Task: estimate the DD-RSH-CAM result for Cs$_2$MgC$_2$O$_6$ (R$\bar{3}$m, rhombohedral).
Answer: calculated smallest direct gap 8.251 eV

Task: estimate the r²SCAN+D4 result for NaAg$_4$Cl$_5$ (I4/mmm, tetragonal) (+0.75% uniaxial strain along [001]).
Answer: calculated smallest direct gap 2.995 eV

Task: estimate the B3LYP result for Hg2MgZn3S6 (Cm).
Answer: calculated smallest direct gap 2.156 eV

Task: estimate the HISS result for LiKSTe4 (I-4).
Answer: calculated smallest direct gap 1.009 eV

Q: What does HSE give for Cl6K2LaRb (R3) (+4.5% uniaxial strain along [0001], other dimensions held)?
A: The calculated smallest direct gap is 6.601 eV.

Task: estimate the HSE03+SOC result for tetragonal BaWO$_4$.
Answer: calculated smallest direct gap 6.069 eV

Q: What does HSE give for CsMg4As3 (P4/mmm)?
A: The calculated smallest direct gap is 1.954 eV.

Q: What does PBEsol0 give for AlB$_2$N$_3$ (Cm, monoclinic)?
A: The calculated smallest direct gap is 5.269 eV.